Simulation summary

DFT (r2SCAN) gives LaYAg2(110) surface in P4/mmm, No. 123 (7.7 Å thin film) a work function of 3.10 eV.
DFT (LDA) predicts that Mg4CuGa(001) surface in C2/c, No. 15 (7.2 Å thin film) has a work function of 3.43 eV.
DFT (r2SCAN) gives the (100) surface of BaAu in Pnma (12.4 Å film) a work function of 2.04 eV.
hybrid DFT (HSE06) gives Ca2AgGaN(001) surface in P2_1/m, No. 11 (7.4 Å thin film) a work function of 2.42 eV.
DFT (r2SCAN) gives the (11-20) surface of YCuSi in P-6m2 (4.1 Å film) a work function of 3.63 eV.
HSEsol predicts that BaMg2AuSi(100) surface in I4mm, No. 107 (4.5 Å thin film) has a work function of 2.52 eV.
DFT (PBEsol) gives Hf3MnN(110) surface in Cmcm, No. 63 (6.2 Å thin film) a work function of 3.44 eV.
DFT (PBEsol) gives Hf4AuZnC2(11-20) surface in P-6m2, No. 187 (8.1 Å thin film) a work function of 3.41 eV.
DFT (PBEsol) gives La3Y2(0001) surface in R-3m, No. 166 (14.6 Å thin film) a work function of 3.16 eV.
DFT (PBEsol) gives Sc2NO(010) surface in C2/c, No. 15 (12.5 Å thin film) a work function of 2.68 eV.
DFT (LDA) predicts that Ag2Al(010) surface in P2_1/m, No. 11 (10.4 Å thin film) has a work function of 4.44 eV.
hybrid DFT (HSE06) gives the (110) surface of NbPd3Zn2 in P4/mmm (6.0 Å film) a work function of 4.34 eV.
DFT (r2SCAN) gives TaAlB(100) surface in Cmcm, No. 63 (6.6 Å thin film) a work function of 4.55 eV.
DFT (LDA) predicts that Rb3O4F(100) surface in I4/mmm, No. 139 (4.0 Å thin film) has a work function of 3.70 eV.
DFT (PBEsol) gives MnNi4Ge(100) surface in C2/m, No. 12 (11.2 Å thin film) a work function of 4.60 eV.
r2SCAN+D3(BJ)-ATM predicts that Mg4Cu2Zn(0001) surface in R-3m, No. 166 (21.1 Å thin film) has a work function of 3.26 eV.
vdW-DF-cx gives a (110) slab of Nb8Pt (slab thickness of about 14 Å) a work function of 4.24 eV.
r2SCAN+SOC gives the (110) surface of La2InGe in Amm2 (9.4 Å film) a work function of 3.25 eV.
DFT (PBEsol) gives NiTe(100) surface in I4/m, No. 87 (13.6 Å thin film) a work function of 4.51 eV.
DFT (PBEsol) predicts that Mg2Ga2Al3(001) surface in C2/m, No. 12 (13.3 Å thin film) has a work function of 4.18 eV.
hybrid DFT (HSE06) predicts that the (010) surface of orthorhombic CoSe2 in Pnnm (17.2 Å film) has a work function of 5.29 eV.
DFT (PBEsol) gives ScIrGa(001) surface in Pnma, No. 62 (3.7 Å thin film) a work function of 3.93 eV.
hybrid DFT (HSE06) gives SrPtAuAl5(100) surface in Imm2, No. 44 (4.1 Å thin film) a work function of 3.61 eV.
hybrid DFT (HSE06) gives MoPt2Ag(110) surface in P4/mmm, No. 123 (5.9 Å thin film) a work function of 4.76 eV.
DFT (r2SCAN) gives the (11-20) surface of TaGe2 in P6222 (4.1 Å film) a work function of 4.58 eV.
optB86b-vdW predicts that TiSi2-type RuAl2(001) surface (6.6 Å thin film) has a work function of 4.62 eV.
DFT (PBEsol) predicts that FeCr2Se4(110) surface in C2/m, No. 12 (6.8 Å thin film) has a work function of 4.75 eV.
DFT (PBEsol) predicts that Ti3MoGa2(110) surface in P4/mmm, No. 123 (6.8 Å thin film) has a work function of 4.51 eV.
WC predicts that ScTiSi(001) surface in P4/nmm, No. 129 (7.2 Å thin film) has a work function of 3.14 eV.
DFT (PBEsol) gives the (10-10) surface of Ta4Nb5 in P-3m1 (8.0 Å film) a work function of 3.97 eV.
WC gives the (101) surface of La4RhPd in P4/mcc (7.1 Å film) a work function of 2.06 eV.
hybrid DFT (HSE06) gives Mg3AuZn2(110) surface in P4/mmm, No. 123 (7.0 Å thin film) (remark: doubtful: the cells may differ in a second way, such as a distortion that only some of them made, so their differences needn't come from the stated change) a work function of 4.08 eV.